Relaxed structures from a DFT study of Mg on Si's site next to vanadium (V, which isn't a vacancy) on Si's site in SiC (P63mc)

They can include metastable forms and reference structures, such as a clean host or a free molecule. Learned potentials proposed many of the starting structures, and made any amorphous part.

A periodic cell (C200MgSi198V, net moment 1 μB), relaxed in r2SCAN:
400
Lattice="15.3893 0 0 -7.6947 13.3275 0 0 0 20.1545" pbc="T T T"
Si 3.077 0.001 -0.001
Si 6.155 0.001 0
Si 9.233 0.001 -0.001
Si -1.539 2.665 0.009
Si -1.539 7.995 -0.002
Si -3.078 10.662 -0.001
Si 0 10.662 -0.001
C 3.079 0.001 1.889
C 6.155 0 1.889
C 9.232 0.001 1.889
C 1.553 2.672 1.869
C 4.62 2.667 1.885
C 7.691 2.667 1.885
C 10.758 2.672 1.869
C 13.85 2.66 1.908
C 0.011 5.335 1.871
C 3.082 5.333 1.886
C 6.155 5.333 1.887
C 9.229 5.333 1.886
C 12.3 5.335 1.871
C -1.539 7.994 1.889
C 1.541 7.996 1.886
C 4.617 7.997 1.888
C 7.693 7.997 1.888
C 10.77 7.996 1.886
C -6.155 10.659 1.885
C -3.078 10.66 1.889
C -0.001 10.66 1.889
C 3.077 10.659 1.885
C 6.155 10.661 1.886
C 4.615 13.319 1.872
C 7.696 13.319 1.872
Si 0.032 1.769 2.523
Si 3.083 1.78 2.52
Si 6.155 1.778 2.518
Si 9.228 1.78 2.52
Si 12.279 1.769 2.523
Si 1.543 4.44 2.511
Si 4.619 4.442 2.517
Si 7.692 4.442 2.517
Si 10.767 4.44 2.511
Si -1.539 4.463 2.494
Si -3.081 7.107 2.514
Si 0.003 7.107 2.514
Si 3.08 7.108 2.517
Si 6.155 7.108 2.518
Si 9.231 7.108 2.517
Si -4.617 9.772 2.516
Si -1.539 9.771 2.518
Si 1.539 9.772 2.516
Si 4.617 9.774 2.517
Si 7.694 9.774 2.517
Si -6.155 12.436 2.515
Si -3.078 12.438 2.518
Si -0.001 12.438 2.518
Si 3.076 12.436 2.515
Si 6.155 12.443 2.509
C 0.177 1.693 4.343
C 12.134 1.693 4.343
C -1.539 4.665 4.338
C 3.12 1.778 4.417
C 6.155 1.774 4.414
C 9.191 1.778 4.417
C 1.55 4.439 4.41
C 4.622 4.443 4.415
C 7.689 4.443 4.415
C 10.761 4.439 4.41
C -3.09 7.123 4.413
C 0.012 7.123 4.413
C 3.083 7.107 4.415
C 6.155 7.108 4.415
C 9.228 7.107 4.415
C -4.614 9.767 4.413
C -1.539 9.769 4.415
C 1.535 9.767 4.413
C 4.618 9.772 4.415
C 7.693 9.772 4.415
C -6.136 12.408 4.411
C -3.074 12.432 4.414
C -0.005 12.432 4.414
C 3.058 12.408 4.411
C 6.155 12.443 4.41
Si 0.022 0.004 4.999
Si 3.086 -0.001 5.032
Si 9.225 -0.001 5.032
Si 12.288 0.004 4.999
Si 1.564 2.645 5.022
Si 10.747 2.645 5.022
Mg 13.85 2.628 5.016
Si 4.631 2.665 5.038
Si 7.679 2.665 5.038
Si 0.027 5.337 5.043
Si 3.084 5.329 5.036
Si 6.155 5.333 5.037
Si 9.227 5.329 5.036
Si 12.284 5.337 5.043
Si -1.539 7.992 5.038
Si 1.55 7.997 5.04
Si 4.62 7.996 5.037
Si 7.691 7.996 5.037
Si 10.761 7.997 5.04
Si 3.074 10.649 5.037
Si 9.237 10.649 5.037
Si -3.077 10.658 5.037
Si -0.001 10.658 5.037
Si 6.155 10.667 5.032
Si -1.539 13.326 5.035
C 1.551 2.667 6.928
C 4.623 2.667 6.931
C 7.688 2.667 6.931
C 10.76 2.667 6.928
C 0.005 5.324 6.934
C 3.082 5.331 6.929
C 6.155 5.332 6.929
C 9.229 5.331 6.929
C 12.306 5.324 6.934
C -1.539 7.988 6.928
C 1.539 7.993 6.93
C 4.617 7.996 6.929
C 7.694 7.996 6.929
C 10.771 7.993 6.93
C -6.151 10.653 6.929
C -3.077 10.657 6.927
C -0.001 10.657 6.927
C 3.073 10.653 6.929
C 6.155 10.662 6.927
C -7.641 13.309 6.914
C -4.605 13.325 6.927
C -1.539 13.324 6.926
C 1.527 13.325 6.927
C 4.562 13.309 6.914
C -1.539 2.666 7.156
Si 1.565 0.901 7.563
Si 4.623 0.89 7.559
Si 7.688 0.89 7.559
Si 10.746 0.901 7.563
V 13.85 0.881 7.559
Si 0.031 3.554 7.597
Si 3.087 3.555 7.559
Si 6.155 3.556 7.562
Si 9.224 3.555 7.559
Si 12.28 3.554 7.597
Si -1.539 6.212 7.562
Si 1.544 6.217 7.564
Si 4.619 6.219 7.559
Si 7.692 6.219 7.559
Si 10.766 6.217 7.563
Si -3.078 8.881 7.558
Si -0.001 8.881 7.558
Si 3.078 8.879 7.562
Si 6.155 8.882 7.558
Si 9.233 8.879 7.562
Si -4.613 11.548 7.558
Si -1.539 11.548 7.557
Si 1.535 11.548 7.558
Si 4.613 11.534 7.563
Si 7.698 11.534 7.563
C 1.546 0.89 9.459
C 4.619 0.889 9.455
C 7.692 0.889 9.455
C 10.765 0.89 9.459
C 13.85 0.887 9.503
C 0.019 3.567 9.486
C 3.083 3.555 9.457
C 6.155 3.556 9.458
C 9.228 3.555 9.457
C 12.292 3.567 9.486
C -1.539 6.216 9.459
C 1.542 6.222 9.458
C 4.618 6.22 9.456
C 7.693 6.22 9.456
C 10.769 6.222 9.458
C -3.078 8.883 9.455
C 0 8.883 9.455
C 3.078 8.883 9.457
C 6.155 8.885 9.455
C 9.233 8.883 9.457
C -4.616 11.55 9.455
C -1.539 11.55 9.454
C 1.537 11.55 9.455
C 4.613 11.545 9.457
C 7.698 11.545 9.457
Si 6.155 -0.001 10.079
Si -1.539 2.686 10.078
Si 1.549 2.668 10.093
Si 4.619 2.666 10.08
Si 7.692 2.666 10.08
Si 10.761 2.668 10.093
Si -3.084 5.339 10.092
Si 0.005 5.339 10.092
Si 3.08 5.332 10.08
Si 6.155 5.332 10.079
Si 9.231 5.332 10.08
Si -4.617 7.997 10.08
Si -1.539 7.995 10.079
Si 1.539 7.997 10.08
Si 4.617 7.996 10.079
Si 7.694 7.996 10.079
Si -6.151 10.658 10.08
Si -3.077 10.66 10.078
Si -0.002 10.66 10.078
Si 3.073 10.658 10.08
Si 6.155 10.659 10.081
Si -7.676 13.316 10.083
Si -4.61 13.326 10.081
Si 1.532 13.326 10.081
Si 4.597 13.316 10.083
C 0.002 0 11.969
C 3.08 -0.001 11.969
C 6.155 -0.001 11.967
C 9.231 -0.001 11.969
C 12.309 0 11.969
C -1.539 2.672 11.971
C 1.543 2.665 11.976
C 4.617 2.665 11.969
C 7.694 2.665 11.969
C 10.768 2.665 11.976
C -3.079 5.337 11.977
C 0.001 5.337 11.977
C 3.078 5.332 11.969
C 6.155 5.332 11.968
C 9.232 5.332 11.969
C -4.617 7.998 11.969
C -1.539 7.997 11.969
C 1.539 7.998 11.969
C 4.617 7.997 11.967
C 7.694 7.997 11.967
C -6.155 10.662 11.968
C -3.078 10.662 11.967
C -0.001 10.662 11.967
C 3.077 10.662 11.968
C 6.155 10.662 11.967
Si 0 1.781 12.599
Si 3.081 1.776 12.603
Si 6.155 1.776 12.599
Si 9.23 1.776 12.603
Si 12.311 1.781 12.599
Si -1.539 4.448 12.604
Si 1.54 4.445 12.602
Si 4.617 4.443 12.599
Si 7.694 4.443 12.599
Si 10.771 4.445 12.602
Si -3.078 7.112 12.603
Si 0 7.112 12.603
Si 3.078 7.109 12.599
Si 6.155 7.108 12.598
Si 9.233 7.109 12.599
Si -4.616 9.774 12.599
Si -1.539 9.774 12.598
Si 1.538 9.774 12.599
Si 4.616 9.773 12.598
Si 7.695 9.773 12.598
Si -6.152 12.438 12.601
Si -3.077 12.438 12.599
Si -0.002 12.438 12.599
Si 3.074 12.438 12.601
Si 6.155 12.439 12.598
C 0 1.778 14.493
C 3.079 1.776 14.495
C 6.155 1.776 14.493
C 9.232 1.776 14.495
C 12.311 1.778 14.493
C -1.539 4.445 14.497
C 1.539 4.444 14.495
C 4.617 4.443 14.493
C 7.694 4.443 14.493
C 10.772 4.444 14.495
C -3.078 7.11 14.496
C 0 7.11 14.496
C 3.078 7.109 14.493
C 6.155 7.109 14.493
C 9.233 7.109 14.493
C -4.617 9.775 14.493
C -1.539 9.774 14.493
C 1.538 9.775 14.493
C 4.616 9.774 14.492
C 7.695 9.774 14.492
C -6.155 12.44 14.494
C -3.078 12.439 14.493
C -0.001 12.439 14.493
C 3.077 12.44 14.494
C 6.155 12.44 14.492
Si 0 0.001 15.116
Si 3.079 0 15.118
Si 6.155 0 15.117
Si 9.232 0 15.118
Si 12.311 0.001 15.116
Si -1.539 2.667 15.117
Si 1.539 2.666 15.117
Si 4.618 2.665 15.117
Si 7.693 2.665 15.117
Si 10.772 2.666 15.117
Si -3.079 5.333 15.118
Si 0 5.333 15.118
Si 3.079 5.332 15.116
Si 6.155 5.331 15.116
Si 9.232 5.332 15.116
Si -4.617 7.998 15.117
Si -1.539 7.998 15.118
Si 1.539 7.998 15.117
Si 4.617 7.997 15.116
Si 7.694 7.997 15.116
Si -6.155 10.662 15.116
Si -3.078 10.662 15.117
Si -0.001 10.662 15.117
Si 3.077 10.662 15.116
Si 6.155 10.663 15.115
C 0 0 17.004
C 3.078 0 17.005
C 6.155 0 17.005
C 9.233 0 17.005
C 12.311 0 17.004
C -1.539 2.666 17.003
C 1.539 2.666 17.004
C 4.618 2.666 17.003
C 7.693 2.666 17.003
C 10.772 2.666 17.004
C -3.079 5.332 17.005
C 0 5.332 17.005
C 3.079 5.332 17.002
C 6.155 5.332 17.003
C 9.232 5.332 17.002
C -4.618 7.998 17.004
C -1.539 7.998 17.006
C 1.539 7.998 17.004
C 4.617 7.997 17.003
C 7.694 7.997 17.003
C -6.155 10.662 17.003
C -3.078 10.662 17.005
C 0 10.662 17.005
C 3.077 10.662 17.003
C 6.155 10.662 17.002
Si 1.54 0.889 17.635
Si 4.617 0.889 17.636
Si 7.694 0.889 17.636
Si 10.771 0.889 17.635
Si 13.85 0.89 17.635
Si -0.001 3.553 17.635
Si 3.08 3.555 17.632
Si 6.155 3.555 17.634
Si 9.231 3.555 17.632
Si 12.312 3.553 17.635
Si -1.539 6.22 17.634
Si 1.541 6.22 17.632
Si 4.617 6.221 17.634
Si 7.694 6.221 17.634
Si 10.77 6.22 17.632
Si -3.078 8.885 17.636
Si 0 8.885 17.636
Si 3.078 8.886 17.634
Si 6.155 8.886 17.634
Si 9.233 8.885 17.634
Si 4.617 11.55 17.633
Si 7.694 11.55 17.633
Si -4.617 11.551 17.636
Si -1.539 11.551 17.636
Si 1.538 11.551 17.636
C 1.54 0.889 19.527
C 4.617 0.889 19.53
C 7.694 0.889 19.53
C 10.771 0.889 19.527
C 13.85 0.889 19.529
C -0.001 3.553 19.528
C 3.082 3.557 19.523
C 6.155 3.556 19.528
C 9.229 3.557 19.523
C 12.311 3.553 19.528
C -1.539 6.219 19.527
C 1.542 6.221 19.525
C 4.618 6.221 19.529
C 7.693 6.221 19.529
C 10.768 6.221 19.525
C -3.078 8.885 19.531
C 0 8.885 19.531
C 3.078 8.885 19.528
C 6.155 8.885 19.529
C 9.233 8.885 19.528
C 4.616 11.548 19.525
C 7.695 11.548 19.525
C -4.617 11.551 19.531
C -1.539 11.55 19.531
C 1.538 11.551 19.531
Si 1.544 2.669 20.147
Si 10.767 2.669 20.147
Si 0.004 5.331 20.143
Si 12.306 5.331 20.143
Si -7.694 13.325 20.148
Si 4.616 13.325 20.148
Si 4.618 2.667 20.152
Si 7.693 2.667 20.152
Si 3.08 5.332 20.151
Si 6.155 5.332 20.152
Si 9.231 5.332 20.151
Si 1.54 7.996 20.151
Si 4.617 7.997 20.152
Si 7.694 7.997 20.152
Si 10.771 7.996 20.151
Si -6.157 10.661 20.151
Si 3.078 10.661 20.151
Si 6.155 10.662 20.151

A periodic cell (C200MgSi198V, charge -1), relaxed in r2SCAN:
400
Lattice="15.3893 0 0 -7.6947 13.3275 0 0 0 20.1545" pbc="T T T"
Si 0 0.001 -0.001
Si 6.155 0.001 -0.001
Si 9.233 0.001 -0.001
Si 12.31 0.001 -0.001
Si -1.54 2.667 0
Si 1.538 2.666 -0.001
Si 4.616 2.666 -0.001
Si 7.695 2.667 0
Si 10.772 2.666 0
Si -3.079 5.331 -0.001
Si -0.001 5.331 -0.001
Si 6.156 5.331 -0.001
Si 9.233 5.331 -0.001
Si -4.617 7.995 -0.001
C -0.001 0.001 1.888
C 3.077 0.001 1.887
C 6.156 0.001 1.888
C 9.234 0.001 1.887
C 12.31 0.001 1.887
C -1.54 2.666 1.889
C 1.538 2.667 1.888
C 4.616 2.667 1.888
C 7.695 2.666 1.889
C 10.772 2.666 1.889
C -3.078 5.331 1.889
C -0.001 5.332 1.887
C 3.077 5.333 1.885
C 6.156 5.332 1.887
C 9.233 5.331 1.889
C -4.617 7.995 1.888
C -1.539 7.996 1.887
C 1.538 7.997 1.887
C 4.616 7.997 1.887
C 7.694 7.996 1.887
C -6.157 10.662 1.888
C -3.078 10.662 1.888
C 0.001 10.662 1.885
C 3.077 10.663 1.887
C 6.154 10.662 1.885
Si -0.001 1.778 2.52
Si 3.077 1.778 2.519
Si 6.156 1.778 2.52
Si 9.233 1.778 2.521
Si 12.311 1.778 2.521
Si -1.539 4.443 2.521
Si 1.539 4.445 2.517
Si 4.616 4.445 2.517
Si 7.694 4.443 2.521
Si 10.772 4.443 2.521
Si -3.078 7.108 2.52
Si 0 7.108 2.518
Si 3.077 7.109 2.518
Si 6.154 7.108 2.518
Si 9.233 7.108 2.52
Si -4.617 9.772 2.513
Si -1.537 9.773 2.512
Si 1.539 9.774 2.517
Si 4.615 9.774 2.517
Si 7.691 9.773 2.512
Si -6.156 12.442 2.518
Si -3.079 12.442 2.518
Si 0.001 12.439 2.517
Si 3.077 12.44 2.519
Si 6.154 12.439 2.517
C -0.001 1.778 4.412
C 3.077 1.779 4.412
C 6.156 1.778 4.412
C 9.233 1.778 4.416
C 12.311 1.778 4.416
C -1.539 4.443 4.415
C 1.539 4.448 4.407
C 4.616 4.448 4.407
C 7.694 4.443 4.415
C 10.772 4.443 4.416
C -3.078 7.108 4.416
C 0 7.109 4.412
C 3.077 7.11 4.412
C 6.154 7.109 4.412
C 9.233 7.108 4.416
C -4.617 9.771 4.41
C -1.534 9.771 4.406
C 1.54 9.773 4.412
C 4.615 9.773 4.412
C 7.688 9.771 4.406
C -6.156 12.441 4.414
C -3.079 12.441 4.414
C 0.003 12.438 4.408
C 3.077 12.439 4.412
C 6.152 12.438 4.408
Si 6.161 0 5.037
Si 9.234 0 5.039
Si 12.31 0 5.039
Si 15.383 0 5.037
Si -1.538 2.665 5.043
Si 1.538 2.672 5.037
Si 4.617 2.672 5.037
Si 7.693 2.665 5.043
Si 10.772 2.665 5.041
Si -3.077 5.33 5.041
Si 0.001 5.332 5.039
Si 3.077 5.333 5.038
Si 6.153 5.332 5.039
Si 9.232 5.33 5.041
Si -1.537 7.995 5.038
Si 1.539 7.997 5.038
Si 4.615 7.997 5.038
Si 7.692 7.995 5.038
Si 10.772 7.994 5.04
Si -3.073 10.661 5.014
Si 0.004 10.664 5.036
Si 3.077 10.663 5.037
Si 6.151 10.664 5.036
Si 9.228 10.661 5.014
Si 3.077 0.004 5.051
C 9.237 0 6.925
C 12.307 0 6.925
C -1.539 2.667 6.93
C 1.534 2.686 6.909
C 4.621 2.686 6.909
C 7.694 2.667 6.93
C 10.772 2.666 6.929
C -3.078 5.33 6.929
C 0 5.336 6.924
C 3.077 5.336 6.925
C 6.155 5.336 6.924
C 9.232 5.33 6.929
C -1.533 7.989 6.925
C 1.539 7.998 6.926
C 4.615 7.998 6.926
C 7.688 7.989 6.925
C 10.772 7.993 6.931
C -3.018 10.626 6.904
C 9.173 10.626 6.904
C 0.01 10.661 6.925
C 3.077 10.661 6.925
C 6.144 10.661 6.925
C -1.527 13.325 6.911
C 7.682 13.325 6.911
C 3.077 0.059 6.951
V -4.617 11.512 7.535
Si 1.497 0.922 7.586
Si 4.657 0.922 7.586
Si 7.699 0.889 7.567
Si 10.772 0.888 7.561
Si 13.845 0.889 7.567
Si 0 3.56 7.567
Si 3.077 3.554 7.558
Si 6.155 3.56 7.567
Si 9.232 3.552 7.562
Si 12.312 3.552 7.562
Si -1.536 6.215 7.562
Si 1.54 6.22 7.56
Si 4.615 6.22 7.56
Si 7.69 6.215 7.562
Si 10.772 6.213 7.562
Si -3.071 8.861 7.573
Si 0.003 8.885 7.561
Si 3.077 8.885 7.559
Si 6.151 8.885 7.561
Si 9.226 8.861 7.573
Si -1.517 11.565 7.564
Si 1.544 11.554 7.56
Si 4.61 11.554 7.56
Si 7.671 11.565 7.564
C -4.617 11.33 9.342
C 1.36 0.991 9.387
C 4.795 0.991 9.387
C 7.734 0.886 9.458
C 10.772 0.889 9.455
C 13.81 0.886 9.458
C -0.017 3.591 9.458
C 3.077 3.555 9.45
C 6.172 3.591 9.458
C 9.236 3.557 9.455
C 12.308 3.557 9.455
C -1.54 6.222 9.455
C 1.539 6.224 9.454
C 4.616 6.224 9.454
C 7.695 6.222 9.455
C 10.772 6.217 9.455
C -3.059 8.854 9.46
C 0.003 8.885 9.455
C 3.077 8.886 9.454
C 6.152 8.885 9.455
C 9.214 8.854 9.46
C -1.531 11.554 9.452
C 1.543 11.55 9.455
C 4.611 11.55 9.455
C 7.686 11.554 9.452
Mg 3.077 0.029 10.029
Si -0.01 0.03 10.067
Si 6.165 0.03 10.067
Si 9.245 0.003 10.08
Si 12.299 0.003 10.08
Si -1.539 2.667 10.074
Si 1.516 2.664 10.064
Si 4.638 2.664 10.064
Si 7.694 2.667 10.074
Si 10.772 2.666 10.077
Si -3.077 5.33 10.078
Si -0.005 5.34 10.08
Si 3.077 5.323 10.075
Si 6.159 5.34 10.08
Si 9.232 5.33 10.078
Si -1.529 7.985 10.083
Si 1.541 7.996 10.078
Si 4.614 7.996 10.078
Si 7.683 7.985 10.083
Si 10.772 7.99 10.082
Si -3.052 10.633 10.064
Si 9.206 10.633 10.064
Si 0.003 10.665 10.079
Si 3.077 10.661 10.079
Si 6.152 10.665 10.079
C 6.158 0 11.968
C 15.386 0 11.968
C -1.54 2.666 11.967
C 1.538 2.666 11.967
C 4.616 2.666 11.967
C 7.694 2.666 11.967
C 10.772 2.666 11.967
C -3.078 5.332 11.968
C 0 5.335 11.97
C 3.077 5.331 11.967
C 6.154 5.335 11.97
C 9.233 5.332 11.968
C -4.617 7.996 11.968
C -1.536 7.995 11.971
C 1.539 7.997 11.968
C 4.615 7.997 11.968
C 7.69 7.995 11.971
C -6.157 10.664 11.958
C -3.078 10.664 11.958
C 0.001 10.663 11.968
C 3.077 10.662 11.969
C 6.154 10.663 11.968
C 1.542 13.326 11.971
C 4.613 13.326 11.971
C -4.617 13.32 12.128
Si 0.006 1.775 12.593
Si 3.077 1.754 12.603
Si 6.148 1.775 12.593
Si 9.231 1.777 12.595
Si 12.313 1.777 12.595
Si -1.537 4.441 12.595
Si 1.54 4.434 12.594
Si 4.615 4.434 12.594
Si 7.692 4.441 12.595
Si 10.772 4.442 12.595
Si -3.077 7.109 12.597
Si 0.002 7.107 12.6
Si 3.077 7.105 12.596
Si 6.153 7.107 12.6
Si 9.232 7.109 12.597
Si -4.617 9.781 12.59
Si -1.541 9.777 12.594
Si 1.538 9.774 12.597
Si 4.617 9.774 12.597
Si 7.696 9.777 12.594
Si -0.006 12.445 12.595
Si 3.077 12.44 12.6
Si 6.16 12.445 12.595
Si -6.14 12.453 12.606
Si -3.095 12.453 12.606
C 0.001 1.776 14.496
C 3.077 1.795 14.514
C 6.154 1.776 14.496
C 9.233 1.778 14.494
C 12.311 1.778 14.494
C -1.539 4.443 14.494
C 1.537 4.445 14.494
C 4.617 4.445 14.494
C 7.694 4.443 14.493
C 10.772 4.443 14.493
C -3.078 7.109 14.493
C 0 7.109 14.496
C 3.077 7.109 14.494
C 6.154 7.109 14.496
C 9.233 7.109 14.493
C -4.617 9.777 14.492
C -1.538 9.772 14.492
C 1.539 9.773 14.494
C 4.616 9.773 14.494
C 7.693 9.772 14.492
C -6.175 12.428 14.515
C -3.06 12.428 14.515
C 0.003 12.439 14.495
C 3.077 12.439 14.496
C 6.152 12.439 14.495
Si 3.077 0 15.097
Si 9.233 0 15.114
Si 12.311 0 15.114
Si -1.536 2.664 15.114
Si 1.541 2.667 15.119
Si 4.613 2.667 15.119
Si 7.691 2.664 15.114
Si 10.772 2.665 15.114
Si -3.078 5.331 15.114
Si 0.001 5.33 15.114
Si 3.077 5.33 15.113
Si 6.154 5.33 15.114
Si 9.232 5.331 15.114
Si -4.617 8.001 15.113
Si -1.539 7.998 15.114
Si 1.539 7.997 15.115
Si 4.616 7.997 15.115
Si 7.693 7.998 15.114
Si -3.075 10.664 15.12
Si -0.001 10.664 15.113
Si 3.077 10.662 15.115
Si 6.156 10.664 15.113
Si 9.23 10.664 15.12
Si -1.538 13.325 15.12
Si 7.693 13.325 15.12
C 3.077 0 17.003
C 6.159 0.002 17.012
C 9.233 0.001 17.006
C 12.311 0.001 17.006
C 15.385 0.002 17.012
C -1.54 2.667 17.007
C 1.535 2.668 17.012
C 4.619 2.668 17.012
C 7.695 2.667 17.006
C 10.772 2.666 17.005
C -3.079 5.331 17.005
C -0.001 5.331 17.006
C 3.077 5.331 17.006
C 6.156 5.331 17.006
C 9.233 5.331 17.005
C -4.617 7.996 17.005
C -1.54 7.997 17.005
C 1.539 7.997 17.006
C 4.616 7.997 17.006
C 7.695 7.997 17.005
C -3.078 10.658 17.011
C -0.001 10.662 17.005
C 3.077 10.662 17.006
C 6.155 10.662 17.005
C 9.233 10.658 17.011
Si 1.54 0.888 17.633
Si 4.615 0.888 17.633
Si 7.694 0.89 17.637
Si 10.772 0.889 17.634
Si 13.85 0.89 17.637
Si -0.001 3.554 17.637
Si 3.077 3.553 17.635
Si 6.156 3.554 17.637
Si 9.233 3.554 17.634
Si 12.311 3.554 17.634
Si -1.539 6.22 17.634
Si 1.538 6.219 17.634
Si 4.616 6.219 17.634
Si 7.694 6.22 17.634
Si 10.772 6.22 17.633
Si -3.079 8.885 17.636
Si -0.001 8.885 17.633
Si 3.077 8.885 17.634
Si 6.156 8.885 17.633
Si 9.234 8.885 17.636
Si -4.617 11.553 17.633
Si -1.54 11.552 17.635
Si 1.538 11.552 17.633
Si 4.617 11.552 17.633
Si 7.695 11.552 17.635
C 1.538 0.889 19.532
C 4.616 0.889 19.532
C 7.695 0.89 19.533
C 10.772 0.89 19.531
C 13.849 0.89 19.533
C -0.002 3.555 19.533
C 3.077 3.555 19.532
C 6.157 3.555 19.533
C 9.234 3.555 19.531
C 12.31 3.555 19.531
C -1.54 6.22 19.53
C 1.538 6.22 19.53
C 4.617 6.22 19.53
C 7.695 6.22 19.53
C 10.772 6.219 19.531
C -3.079 8.884 19.533
C -0.001 8.885 19.53
C 3.077 8.885 19.53
C 6.155 8.885 19.53
C 9.233 8.884 19.533
C -4.617 11.551 19.531
C -1.539 11.551 19.532
C 1.539 11.551 19.53
C 4.616 11.551 19.53
C 7.694 11.551 19.532
Si 3.077 0.001 20.152
Si 3.077 5.331 20.152
Si -1.54 7.996 20.152
Si 1.538 7.997 20.152
Si 4.616 7.997 20.152
Si 7.694 7.996 20.152
Si -6.156 10.663 20.152
Si -3.079 10.663 20.152
Si 0 10.663 20.151
Si 3.077 10.663 20.152
Si 6.155 10.663 20.151
